DFT results

Task: estimate the r²SCAN result for LaYRu (P2₁/c).
Answer: volume-normalized absorption cross section of a small nanosphere in water (400–700 nm) 14 μm²/μm³ and volume-normalized absorption cross section of a small nanosphere in water (700–1350 nm) 5.6 μm²/μm³

Task: estimate the r²SCAN result for Mg₂Au₄ZnGe (R3̄m).
Answer: ωp 6.36 eV, root-mean-square Fermi velocity 9.77 ×10⁵ m/s, figure of merit ρ0λ 12.6 ×10⁻¹⁶ Ω m², minimum plasma frequency 5.88 eV, ħω_p (max) 6.58 eV and product of resistivity and electron mean free path along the most favourable axis 11.9 ×10⁻¹⁶ Ω m²